slab model of the monoclinic HfO2 (-101) surface (P21/c, free-standing, 8 cation layers), 1 O removed per 35 Å² of each surface, with 2 F added in place of each by HSE06 on r²SCAN+rVV10 geometries (remark: not checked against measurements; the k-mesh can miss a band edge) -> VBM depth below the mean vacuum level of the two faces 9.54 eV, electron affinity χ (two-surface average) 3.71 eV, computed band gap Eg (counting any surface states) 5.83 eV
polar o-phase (Pca21) Hf0.5Zr0.5O2 (100) film with 6 layers of metal ions and vacuum on both sides, polar along c, Hf and Zr ordered in alternate layers, after adsorption of 1 H2O on each face of the 26 Å² cell by one-shot HSE06 on r²SCAN+rVV10 orbitals and geometries (remark: this method missed its lab check; sensitive to the arrangement of H; the k-mesh can miss a band edge) -> ionization energy from the bulk VBM at the positive polar surface 7.83 eV, depth of the bulk valence band maximum below the vacuum level of the negative polar face 8.04 eV
a free-standing (112) film of 6 cation layers cut from anatase (I41/amd) TiO2, with 1 H2O taken up on each face per 29 Å² cell by one-shot HSE06 on r²SCAN+rVV10 orbitals and geometries (remark: this method missed its lab check; sensitive to the arrangement of H; the k-mesh can miss a band edge) -> ionization energy from the bulk VBM averaged over both surfaces 8.04 eV
unsupported 5-cation-layer ZrO2 (101) slab cleaved from the tetragonal P42/nmc phase, indexed with a = 3.6 Å, b = 3.6 Å, c = 5.2 Å, coverage of 3 NH3 per 45 Å² on each surface by one-shot HSE06 on r²SCAN+rVV10 orbitals and geometries (remark: this method missed its lab check; it may have no barrier to the lower form; sensitive to the arrangement of H; only metastable; the k-mesh can miss a band edge) -> ionization energy from the bulk VBM averaged over both surfaces 6.27 eV
a free-standing (110) film of 3 cation layers cut from rock salt (Fm-3m) MgO, bare by r²SCAN+rVV10 (remark: the same calculation in HSE06 missed its lab check; the k-mesh can miss a band edge) -> ionization energy from the bulk VBM averaged over both surfaces 4.91 eV